Calculated properties

orthorhombic intermetallic Au₂Zn₂Al (Cmc2₁) by DFT-r2SCAN -> resistivity × MFP, worst axis 28.2 ×10⁻¹⁶ Ω m²
LaAu3Zn2 (Cmcm) by DFT-r2SCAN -> resistivity × MFP, worst axis 25.5 ×10⁻¹⁶ Ω m²